* beta-Si3N4 [P6_3/m], magnesium atom occupying a silicon lattice site paired with an oxygen atom occupying a nitrogen lattice site, charge +1, spin 1, on the N site with 3 Si at a mean 1.74 Å, about C1 symmetry, nucleus: N with 2 Si at 1.74 Å and 1 Mg at 1.97 Å, with the most spin: DD-PBE0 on HSE06 geometries isotropic ¹⁴N hyperfine coupling a 11.7 MHz, axial ¹⁴N hyperfine coupling b (A∥ = a + 2b) 17.7 MHz, quadrupole coupling eQVzz/h of ¹⁴N 4.78 MHz, net spin on the atom (in its Voronoi cell) 0.734 electrons
* wurtzite GaN [P63mc], Al on Ga's site next to interstitial N, charge +1, spin 1, about Cs symmetry, nucleus: N with 1 N at 1.26 Å and 2 Ga at 1.96 Å, part of the defect and with the most spin: PBEsol on HSE06 geometries isotropic ¹⁴N hyperfine coupling a 7.54 MHz, axial ¹⁴N hyperfine coupling b (A∥ = a + 2b) 11.1 MHz, quadrupole coupling eQVzz/h of ¹⁴N 0.55 MHz, net spin on the atom (in its Voronoi cell) 0.753 electrons
* Si2N2O [Cmc21], O on N's site, charge -2, spin 1/2, about C1 symmetry, nucleus: N with 3 Si at 1.71 to 1.82 Å, 1.82 Å from the atom with the most spin: r2SCAN on HSE06 geometries (remark: this charge is never the stable one; in a test radical the isotropic part was over 25% off the all-electron value) isotropic ¹⁴N hyperfine coupling a 37.3 MHz, axial ¹⁴N hyperfine coupling b (A∥ = a + 2b) 1.91 MHz
* wurtzite AlN [P63mc], interstitial H, charge 0, spin 1/2, about C3v symmetry, nucleus: N with 4 Al at 1.88 to 1.90 Å, 2.33 Å from the atom with the most spin, mean of 3 alike: HSE06 (remark: this charge is never the stable one) isotropic ¹⁴N hyperfine coupling a 7.99 MHz, axial ¹⁴N hyperfine coupling b (A∥ = a + 2b) 2.96 MHz, quadrupole coupling eQVzz/h of ¹⁴N -0.03 MHz, net spin on the atom (in its Voronoi cell) 0.052 electrons, net s spin on the atom (in its PAW sphere) 0.003 electrons, net p spin on the atom (in its PAW sphere) 0.036 electrons